rhombohedral LiMg₄Pd₄GeSb₃ (#160) by PBEsol => shear modulus 35 GPa, Young's modulus 92 GPa
rhombohedral LaBi₃Ge₃Se₉S₃ (#161) by r2SCAN => shear modulus 20 GPa, Young's modulus 50 GPa